DFT results

| crystal | space group | method | result | experiment |
|---|---|---|---|---|
| orthorhombic Gd-Fe-Cu-Cd compound Gd6FeCuCd | Immm | r2SCAN | mass per unit volume 7.98 g/cm3; atomisation energy per atom 3.84 eV per atom; density of states at the Fermi level 0.70 per eV per atom | - |
| SrZr4(PO4)6 | R-3 | r2SCAN | mass per unit volume 3.28 g/cm3; energy above the lowest-energy combination of other phases -16 meV/atom; atomisation energy per atom 6.26 eV per atom | Sr0.5Zr2(PO4)3 (alloy, R-3): density = 3.33 g/cm³ (ceramic, X-ray density, XRD Rietveld refinement) |
| Cr3Si2O7 | P-3m1 | r2SCAN+U | mass per unit volume 3.06 g/cm3; energy above the lowest-energy combination of other phases 156 meV/atom | - |
| monoclinic magnesium nickel manganese fluoride (MgNiMnF6) | C2/m | PBE | mass per unit volume 3.83 g/cm3; energy above the lowest-energy combination of other phases 35 meV/atom; atomisation energy per atom 4.41 eV per atom | - |
| RuGa2 | I4/mmm | r2SCAN | mass per unit volume 9.53 g/cm3; energy above the lowest-energy combination of other phases 76 meV/atom; atomisation energy per atom 4.35 eV per atom; density of states at the Fermi level 0.11 per eV per atom | - |
| triclinic cobalt vanadium molybdenum oxide (CoVMoO7) | P-1 | r2SCAN+U | mass per unit volume 4.03 g/cm3; energy above the lowest-energy combination of other phases 36 meV/atom | - |
| Ti2Sb | I4/mmm | PBE | mass per unit volume 6.33 g/cm3; energy above the lowest-energy combination of other phases -15 meV/atom; atomisation energy per atom 4.89 eV per atom; density of states at the Fermi level 1.00 per eV per atom | - |
| rhombohedral yttrium bismuth bromide (YBiBr6) | R3 | PBE | mass per unit volume 3.81 g/cm3; energy above the lowest-energy combination of other phases -2 meV/atom; atomisation energy per atom 3.23 eV per atom | - |
| tetragonal nickel tantalum rhenium oxide (NiTaReO6) | P4_2nm | r2SCAN | mass per unit volume 8.80 g/cm3; atomisation energy per atom 6.23 eV per atom; density of states at the Fermi level 0.067 per eV per atom | - |
| tetragonal strontium iridium germanide (SrIr2Ge2) | I4/mmm | r2SCAN | mass per unit volume 10.77 g/cm3; energy above the lowest-energy combination of other phases -108 meV/atom; atomisation energy per atom 5.48 eV per atom; density of states at the Fermi level 0.23 per eV per atom | - |
| rhombohedral potassium indium iodide (KInI2) | R-3m | r2SCAN+rVV10 | mass per unit volume 3.99 g/cm3; energy above the lowest-energy combination of other phases 44 meV/atom; atomisation energy per atom 2.68 eV per atom | - |
| orthorhombic rubidium vanadium chloride (Rb3V2Cl7) | Cmmm | r2SCAN+rVV10 | mass per unit volume 3.13 g/cm3; energy above the lowest-energy combination of other phases 39 meV/atom; atomisation energy per atom 3.84 eV per atom | - |
| rhombohedral cesium germanium trichloride | R3m | r2SCAN+rVV10 | mass per unit volume 2.56 g/cm3; atomisation energy per atom 3.23 eV per atom | CsGeCl3 (hexagonal): density = 3.15 g/cm³ (298 K) |
| rhombohedral CrHg3O2F6 | R-3m | r2SCAN+U+rVV10 | mass per unit volume 8.00 g/cm3; energy above the lowest-energy combination of other phases 11 meV/atom | - |
| Ni3B4 | Immm | PBE | mass per unit volume 6.53 g/cm3; energy above the lowest-energy combination of other phases 151 meV/atom; atomisation energy per atom 5.67 eV per atom; density of states at the Fermi level 0.45 per eV per atom | - |
| orthorhombic Li-Ag-Bi compound Li2AgBi | Cmcm | r2SCAN | mass per unit volume 6.30 g/cm3; energy above the lowest-energy combination of other phases 48 meV/atom; atomisation energy per atom 2.45 eV per atom | - |